Calculated properties

We ran HSE06+D3 on B2 O9 S2 [C2] and found that its calculated Eg^dir is 9.48 eV, its calculated density is 2.74 g cm⁻³ and its energy relative to competing phases is -64 meV atom⁻¹.
We ran DFT-r2SCAN on the (111) surface of LaIrGe2 [Cmcm] and found that its surface formation energy is 1.20 J m-2.